Simulation summary

C₁₉H₁₈N₂ in P1̄, triclinic
functional: DFT-HSE06
computed electronic band gap: 3.21 eV

Y₂MgPt₃Si₄ in P4̄m2, tetragonal
functional: DFT-r2SCAN
color coordinate L*: 71
a*: 2
color parameter b*: 0.00
C* value in CIELAB color space: 2